Simulation summary

We ran SevenNet-0 (machine-learned potential) on a Pb atom occupying an In lattice site (site 1 of 5) in indium gallium phosphide (In₅Ga₃P₈) [No. 1] (1 in 10) and found that its substitutional energy is 1.1 eV.

We ran r2SCAN meta-GGA on a (112̄0)-oriented surface of wurtzite aluminium arsenide (18.0 Å film) and found that its surface energy σ is 0.8 J m⁻².

We ran DFT (PBEsol) on a (101)-oriented surface of Ta₅Mn₄Rh intermetallic [No. 123] (11.8 Å film) and found that its spin polarization near the Fermi level is -9.77 %.

We ran MACE-MPA-0 (machine-learned potential) on chromium tin silicide (Cr₁₂Sn₃Si) [No. 202] and found that its VRH shear modulus G is 65.37 GPa, its modulus of elasticity (Hill average) is 173.8 GPa, its maximum phonon frequency at Γ (simulation cell) is 361.7 cm^-1, its energy of mixing ΔE_mix (reference states: Cr₃Si and Cr₃Sn, both in space group Pm3̄n) is -11.05 meV per atom, its Poisson's ratio from the Hill-averaged bulk and shear moduli is 0.330 and its longitudinal acoustic velocity (polycrystalline average) is 5.685 km/s.

When a S atom occupying a Te lattice site in Sb₃Te₂Se₂ [No. 12] (25% S) is calculated with revTPSS, the average DOS within approximately ±0.4 eV of the Fermi level is 0.344 states/eV per atom.

When the (100) surface of Nb4Ru5Co [C2/m] (13.3 Å film) is calculated with HSE06 hybrid DFT, the WF is 3.6 eV.

When a (110)-oriented surface of gold silver germanide (Au₅Ag₄Ge) [No. 123] (8.2 Å film) is calculated with HSE06 hybrid DFT, the calculated bandgap energy is 0.0 eV.

We ran DFT (PBEsol) on a (112̄0)-oriented surface of yttrium palladium antimonide (YPd₂Sb) [No. 194] (11.3 Å film) and found that its calculated bandgap energy is 0.0 eV.

We ran r2SCAN+rVV10 on magnesium scandium cobalt boride (MgScCo₄B₄) [No. 123] and found that its average DOS within approximately ±0.4 eV of the Fermi level is 0.388 states/eV per atom.

When a Zn atom occupying an Al lattice site in Fe₂AlB₂ MAB phase (10% Zn) is calculated with PBEsol+DMFT, the largest local d moment surviving at long times in the paramagnet is 0.682 μB and the max. instantaneous d moment is 1.772 μB.

When Y₃Mg₂Ga intermetallic [No. 12] is calculated with HSE06 hybrid DFT, the average volume per atom is 26 Å³ per atom.

We ran PET-MAD-S 1.6 (machine-learned potential) on Ti8Al7Ge [Fmmm] (middle pair) and found that its E_int of the pair (< 0 for attraction) is 0.055 eV.

When a (112̄0)-oriented surface of strontium plutonium oxide (SrPuO₄) [No. 166] (5.8 Å film) is calculated with MACE-MPA-0 (machine-learned potential), the surface energy σ is 0.7 J m⁻².

When In₆AlGa₃P₂As₈ [No. 5] is calculated with GAM (remark: doubtful: it includes the strain energy of another functional's geometry), the energy of mixing ΔE_mix (reference states: In₃Al₂PAs₄ and In₃Ga₂PAs₄, both in space group Imm2) is 1.242 meV per atom.

We ran DFT-LDA on As substituting for Ge (4-fold site) in Ca2CuZn4Ge3 [C222] (1 in 9) and found that its average DOS within approximately ±0.4 eV of the Fermi level is 0.260 states/eV per atom.

We ran SCAN+rVV10 on the (11-20) surface of LuTeH [P-6m2] (5.8 Å film) and found that its VBM depth below vacuum is 4.7 eV.

When Bi substituting for Sn (site 1 of 3) in Sn5S8Se2 [P-3m1] (1 in 15) is calculated with vdW-DF-cx (remark: doubtful: it includes the strain energy of another functional's geometry), the substitutional energy is 1.2 eV.

When a P atom occupying an O lattice site (site 1 of 2) in lanthanum yttrium oxide (La₃YO₆) [No. 148] (1 in 24) is calculated with MS0, the total magnetic moment per cell is 1 μB and the largest single-site spin moment (m_max) is 0.325 μB.

We ran HSE06 hybrid DFT on a (110)-oriented surface of NiAu₃ intermetallic [No. 123] (4.1 Å film) and found that its magnetic moment per atom is 0.2 μB per atom.

We ran r2SCAN meta-GGA on Ge substituting for As in AsOF [Cc] (1 in 12) and found that its total magnetic moment per cell is 1 μB.

We ran HSE06 hybrid DFT on a neutral Cu-on-Al antisite in copper gallium aluminum telluride (Cu₂GaAlTe₄) [No. 121] (32-atom cell, from the pure elements) (remark: doubtful: it includes the strain energy of another functional's geometry) and found that its formation energy is 1.8 eV.

We ran r2SCAN meta-GGA on Zn substituting for Pt in PtTe2 [P-3m1] (1 in 9) and found that its lattice parameter along the a axis is 4.047 Å, its lattice parameter c is 5.547 Å, its average distance from the impurity site to the 6 nearest atoms is 2.779 Å and its relative change in volume per atom is 0.310 %.

We ran DFT (PBEsol) on a neutral F vacancy in Rb2TcF6 [P-3m1] (27-atom cell, from the pure elements) and found that its formation energy is 4.7 eV.

When BiSb₅Te₉ [No. 156] is calculated with r2SCAN+D3(BJ), the calculated widest band gap in the vicinity of the Fermi level is 0.333 eV and the calculated energy gap between occupied and unoccupied states is 0.333 eV.